formula & symmetry & theory & remark & elastic constant C11 [GPa] & elastic constant C12 [GPa] & elastic constant C13 [GPa] & elastic constant C33 [GPa] & elastic constant C44 [GPa] \\
\hline
wolfram & P6/mmm, hexagonal & AM05 & doubtful: the cell is unstable against strain in DFT & 364.6 & 357.9 & 133.9 & 708.4 & -88.36 \\
HfP2 & P6/mmm & MACE-MPA-0 (machine-learned potential) & doubtful: the cell is unstable against strain in DFT & 187.8 & 247.2 & 131.4 & 286.8 & -8.96 \\
ScTlSe$_2$ & I4/mcm, tetragonal & PET-OMAD-S (machine-learned potential) & doubtful: the cell is unstable against strain in DFT & 31.78 & 9.41 & 19.21 & 87.79 & -79.24 \\
In$_2$AgTi & P3m1, trigonal & MACE-MPA-0 (machine-learned potential) & doubtful: the cell is unstable against strain in DFT & 72.23 & 57.84 & 39.76 & 88.49 & -11.52 \\